Calculated properties

compound	symmetry	system	theory	remark	result
Hf4Te9	P-3m1	-	r2SCAN+rVV10	-	volume 31.1 Å³ per atom
hexagonal Sc6InGa	P-6m2	-	r2SCAN meta-GGA	-	volume 22.1 Å³ per atom
(131)-oriented orthorhombic Fe2O(NO3)4 surface	Fdd2	-	r2SCAN+U+rVV10	may be polar	surface energy 0.29 J/m²
manganese nickel nitride antiperovskite	-	-	r2SCAN meta-GGA	-	formation energy -0.36 eV per atom
(001)-oriented tetragonal NaLaVO4 surface	P4/nmm	-	r2SCAN meta-GGA	-	surface energy 0.38 J/m²
tetragonal SrPbS2	I4_1/amd	-	r2SCAN meta-GGA	-	electronic permittivity by r2SCAN 7.95
Rb2TiO3	Cmcm	-	r2SCAN meta-GGA	-	electron self-trapping energy 0.40 eV; depth of the self-trapped electron's level 1.28 eV; depth of the level of an electron self-trapped on Ti 1.28 eV
monoclinic MgNiO2	C2/m	-	r2SCAN+U	-	volume 9.2 Å³ per atom
orthorhombic UTaC2	Pnma	-	r2SCAN meta-GGA	-	shear modulus 156 GPa; Young's modulus 380 GPa
Na2MgSnS4	P2/m	-	r2SCAN+rVV10	-	net magnetic moment 0.00 μB per atom
hexagonal KNbMo2Se6	P-62m	-	r2SCAN meta-GGA	-	net magnetic moment 0.00 μB per atom
rhombohedral Sr4Co3IO12	R-3	ion: O, by: vacancy, directions: 3	r2SCAN+U (on a learned potential's structures, which DFT didn't relax again where its forces were small, with any size correction from that potential's own relaxations)	here with no correction for the supercell's size	migration barrier for O by vacancies in all three directions 0.11 eV
cubic Ti4C3N	Pm-3m	neutral V_N defect, N-rich regime	r2SCAN meta-GGA	-	formation energy 3.03 eV
tetragonal Co2Zn	P4_32_12	-	r2SCAN meta-GGA	-	volume 11.9 Å³ per atom
triclinic EuIn15Te7Se16I	P1	-	r2SCANh	-	net magnetic moment 0.17 μB per atom
trigonal NaPtIr2Te6	P-31m	-	r2SCAN+rVV10	-	net magnetic moment 0.00 μB per atom
cubic HfTaRu2	Fm-3m	-	r2SCAN meta-GGA	the magnetic order is undecided	largest atomic moment 0.20 μB; magnetisation 0.06 T; size of the spin polarisation at Fermi level 41 %; lead of parallel spins over the best other order 0.0 meV per magnetic atom
HfTa2C3	P63mc	-	r2SCAN meta-GGA	-	net magnetic moment 0.00 μB per atom
rhombohedral Ba8Pt3Bi3	R3	-	r2SCAN+rVV10	-	volume 37.0 Å³ per atom
chalcopyrite BeCN2	-	-	G0W0@r2SCAN	-	computed least direct gap by G0W0 with spin-orbit coupling 5.86 eV; computed excess of the least direct gap over the band gap by G0W0 with spin-orbit coupling 0.00 eV
tetragonal TcAlSi	I4mm	-	r2SCAN meta-GGA	-	bulk modulus 206 GPa
hexagonal Ac2TeS2	P6_3/mmc	-	HSE06 hybrid DFT	-	computed least direct gap 3.33 eV; computed band gap with spin-orbit coupling 2.90 eV
cubic Nb31C32	Pm-3m	-	DFT (PBEsol)	-	net magnetic moment 0.00 μB per atom
(110)-oriented monoclinic HgIn15O24 surface	P2/c	-	the study of adsorption in HSE06 (starting from r2SCAN's structures)	-	adsorption energy of H by HSE06 -2.92 eV
BeAl2SnP4	I-4	-	r2SCAN+rVV10	-	formation energy -0.51 eV per atom
(100)-oriented orthorhombic VNiPt surface	Ama2	-	r2SCAN meta-GGA	-	surface energy 2.11 J/m²
hexagonal TaFe2Be3	P6/mmm	-	DFT (PBEsol)	-	bulk modulus 205 GPa
orthorhombic Ti2Cu2GeSi	Pmn2_1	-	r2SCAN meta-GGA	-	computed band gap 0.00 eV
tetragonal WO2F	P4/mmm	-	r2SCAN meta-GGA	-	shear modulus 96 GPa; Young's modulus 248 GPa
orthorhombic Cs2HfTe3	Cmcm	-	r2SCAN+rVV10	-	volume 43.8 Å³ per atom
tetragonal indium monobismuthide	P4/nmm	-	DFT-LDA	-	bulk modulus 44 GPa
orthorhombic RaY2Se4	Pnma	-	HSE06 hybrid DFT	-	computed band gap 2.30 eV